Crystal	Space group	Method	Computed bandgap energy [eV]
orthorhombic AlNbO4 (aluminium niobate)	Pnc2	DD-RSH-CAM	5.8